Calculated properties

1. beta-silicon nitride [P63/m, No. 176], carbon replacing silicon, charge state 0, Cs symmetry: HSE06 at r²SCAN's lattice mean C–N distance (defect C to 4 N neighbours) 1.531 Å